hexagonal Re(10-10)/tetragonal MgF<sub>2</sub>(101) | r2SCAN+rVV10 | d<sub>min</sub> (film–substrate): 2.22 Å | interface dipole (ID): 0.89 eV